[DFT (r2SCAN)] Y2Ni2Sn in Immm, orthorhombic: phonon-limited resistivity at 300 K along the best direction in r2SCAN = 28.79 μΩ cm